{"compound": "β-Si₃N₄(0001) with 6.0 NH₂/nm² and 6.0 NH/nm²", "system": "band of the antisymmetric stretch of H bonded to two B (one mode per cell) at the reacting site after the step N-H* + B2H6 → N-B2H5* + H2, 1.5 nm² cell", "method": "rev-vdW-DF2", "remark": "not checked against measurements; the product may have lower forms", "IR band intensity per simulation cell (electric field along the surface normal) [km/mol]": 1.4}
{"compound": "clean (111) surface of iridium", "system": "band of the rock of CH3 bonded to Ga (mixed with the rock of CH3 bonded to Ir; the highest in wavenumber of 3 such; one mode per cell) at the reacting site after the step GaMe3 → GaMe2* + Me*, 1.0 nm² cell", "method": "r2SCAN+rVV10", "remark": "not checked against measurements; the product may have lower forms", "IR band intensity per simulation cell (electric field along the surface normal) [km/mol]": 19}